Calculated properties

With r²SCAN, we obtain for a (10-12)-oriented Hf3ZrN4 surface (P6_3/mmc) a vacuum work function of 2.72 eV.
Calculations on As2TeS2 (Pnn2) with r²SCAN yield a shear modulus μ of 9 GPa and a Young's modulus (Y) of 21 GPa.